First-principles data

Compound; Symmetry; System; Method; Defect formation energy [eV]
rhombohedral Hf3Ge3N8; No. 146; neutral interstitial N, 28-site supercell, all Δμ = 0 relative to the elemental phases; PET-OMat-S (machine-learned potential); 1.75